Calculated properties

According to ωB97M-V without VV10//ωB97X-D3(BJ), gaseous IrO2Br2 (name: dibromodioxoiridium) has an electric dipole moment of 0.92 D. According to ωB97M-V without VV10//ωB97X-D3(BJ), gaseous AlMe(NHMe) (name: methyl(methylamido)aluminium) has an electric dipole moment of 0.61 D. According to ωB97M-V without VV10//ωB97X-D3(BJ), gaseous Ir(CO)(PH3) (name: carbonyl(phosphine)iridium) has an electric dipole moment of 4.00 D. At the ωB97X-D3(BJ) level, gaseous Ir(SiH2Cl)(acac)Cl(CO) (acac: acetylacetonate) shows an electric dipole moment of 5.55 D. According to ωB97M-V without VV10//ωB97X-D3(BJ), gaseous TiCl(OMe) (name: chloro(methoxo)titanium) has an electric dipole moment of 3.41 D. At the ωB97M-V without VV10//ωB97X-D3(BJ) level, gaseous InH2(tBu) (name: (tert-butyl)dihydridoindium) shows an electric dipole moment of 0.72 D. At the ωB97M-V without VV10//ωB97X-D3(BJ) level, gaseous Nb(NtBu)F3 (name: (tert-butylimido)trifluoroniobium) shows an electric dipole moment of 2.30 D. According to PBE0-D3(BJ), gaseous GeMe3(dmae) (dmae: 2-dimethylaminoethoxo) has a molecular dipole moment of 1.65 D, an orbital energy of the HOMO of -6.29 eV, a calculated ΔE_HOMO-LUMO of 6.03 eV, a zero-point vibrational correction of 667.7 kJ/mol, a S°(298 K) of 513 J/(mol K) and a harmonic ν̃ of the most intense IR band of 2945 1/cm. At the scalar-relativistic r2SCAN level, an isolated pair of neutral C and Au atoms (lowest electronic state found, positive if the Au end is positive) shows an electric dipole moment at an internuclear distance of 0.2 Å of -0.19 D, an electric dipole moment at an internuclear distance of 0.25 Å of -0.51 D, an electric dipole moment at an internuclear distance of 0.3 Å of -0.76 D, an electric dipole moment at an internuclear distance of 0.35 Å of -0.44 D, an electric dipole moment at an internuclear distance of 0.4 Å of -0.14 D and an electric dipole moment at an internuclear distance of 0.45 Å of 0.01 D. According to PBE0-D3(BJ), gaseous PhEt (PhEt: ethylbenzene) has a μ of 0.42 D, an E(HOMO) of -6.97 eV, a calculated E_LUMO − E_HOMO of 6.73 eV, a vibrational energy at 0 K of 412.8 kJ/mol and a S°(298 K) of 350 J/(mol K). At the ωB97X-D3(BJ) level, gaseous BBr2SiH3 shows an electric dipole moment of 0.44 D. According to ωB97M-V without VV10//ωB97X-D3(BJ), gaseous ZnCl(StBu) (name: (tert-butanethiolato)chlorozinc) has an electric dipole moment of 2.54 D.